Task: estimate the HSE06 on r2SCAN geometries result for hexagonal BN (P6₃mc) (WZ, [21̄1̄0] tension, other σij = 0) (remark: the same calculation in r2SCAN missed its lab check; in r2SCAN an instability sets in before the peak).
Answer: ideal tensile strength (estimated at r2SCAN's peak strain) 100.7 GPa